ωB97M-V/SMD//B3LYP-D4 gives the third transition state in the aqueous cleavage of the Si-N bond of Si(NH2)3-NHSiH3 (a cluster model of silicon nitride) by H3PO4 with H3O⁺ (3 further explicit waters, etchant at 1 mol/L, its parts already together, associative path; at this point: Si-O forms) a Si-N Wiberg bond order (bond to the leaving group) of 0.83, an intrinsic atomic orbital charge on the central Si of 1.76 e, an intrinsic atomic orbital charge on the leaving N of -1.18 e and a Si-O Wiberg bond order (forming bond) of 0.06. harmonic transition-state theory on rev-vdW-DF2 gives the reaction ScCl3* + Al* → ScCl2* + AlCl* on Al/Sc-terminated Al3Sc(111) precovered with 16.4 Al per nm² (1.16 nm² cell) (remark: this method missed its lab check on clean surfaces' barriers; the surface itself rearranges; the layer rearranges into a lower form than its reference; an adsorbed state may be short-lived; may be too fast, as any rise to the separated fragments isn't counted) a log10 of the forward rate constant in s⁻¹ (200 °C, per site at unit coverages) of 5.6, a log10 of the forward rate constant in s⁻¹ (300 °C, per site at unit coverages) of 6.9 and a log10 of the forward rate constant in s⁻¹ (400 °C, per site at unit coverages) of 7.8. DFT (LDA) gives wurtzite-structure Al₀.₆₇Sc₀.₃₃N with 8.33% of its cation sites occupied by Ga ((0001) thin film under -2% biaxial strain, one quasirandom Al₂₈Sc₁₆Ga₄N₄₈ supercell, monodomain state) (remark: not checked against measurements) an elastic constant C11 of 321 GPa, an elastic constant C12 of 169 GPa, an elastic constant C13 of 144 GPa, an elastic constant C33 of 250 GPa and an elastic constant C44 of 82 GPa. transition-state theory with Eckart tunneling on PBE0-D3(BJ)//ωB97X-D3(BJ) predicts that the gas-phase reaction Si(CH3)3(OCH3) + Si(OH)(CH3)(OSiH3)2 → Si(CH3)(OSiH3)2(OSi(CH3)3) + CH3OH (second reactant: a molecular model of a silanol beside a methyl; surface modeled: a low-k organosilicate) (remark: not checked against measurements) has a log10 of the rate constant in cm³ molecule⁻¹ s⁻¹ (100 °C, high-pressure limit) of -30.4, a log10 of the rate constant in cm³ molecule⁻¹ s⁻¹ (200 °C, high-pressure limit) of -27.7, a log10 of the rate constant in cm³ molecule⁻¹ s⁻¹ (300 °C, high-pressure limit) of -25.9 and a log10 of the rate constant in cm³ molecule⁻¹ s⁻¹ (400 °C, high-pressure limit) of -24.6.